Calculated properties

compound	symmetry	system	theory	remark	²⁷Al nuclear quadrupole coupling constant (NQCC) [MHz]	net unpaired spin inside the atomic Voronoi polyhedron [electrons]
α-aluminum oxide	R-3c	C-for-O substitution next to a Zn-for-Al substitution, charge -1, spin 1, about C1 symmetry, nucleus: Al with 5 O at 1.86 to 1.97 Å and 1 C at 2.07 Å, 2.07 Å from the atom with the most spin	DD-PBE0 on HSE06 geometries	-	-3.58	0.060
w-aluminum nitride	-	Ge-for-Al substitution next to the Al vacancy, charge 0, spin 1, about C1 symmetry, nucleus: Al with 4 N at 1.87 to 1.91 Å, 4.6 Å from the atom with the most spin	DD-PBE0 on HSE06 geometries	-	4.89	0.000
hafnia	Pca21	Al-for-Hf substitution next to the O vacancy, charge +2, spin 1/2, on the O site with 4 Hf at a mean 2.18 Å, about C1 symmetry, nucleus: Al with 6 O at 1.92 to 1.96 Å, part of the defect, 1.93 Å from the atom with the most spin	PBEsol on HSE06 geometries	the electron may be partly the host's own	2.82	-0.006
HZO	Pc	Al-for-Zr substitution next to an Al-for-Zr substitution, polar orthorhombic phase, Hf and Zr in alternate (001) planes, charge -1, spin 1/2, about C1 symmetry, nucleus: Al with 6 O at 1.87 to 2.04 Å, part of the defect, 1.87 Å from the atom with the most spin	DD-PBE0 on HSE06 geometries	this charge is never the stable one	-5.49	-0.009
cubic yttria	Ia-3	Al-for-Y substitution, charge -1, spin 1/2, on the Y site with 6 O at a mean 2.28 Å, about C1 symmetry, nucleus: Al with 4 O at 1.85 to 1.89 Å, part of the defect, 3.64 Å from the atom with the most spin	DD-PBE0 on HSE06 geometries	-	-4.63	0.004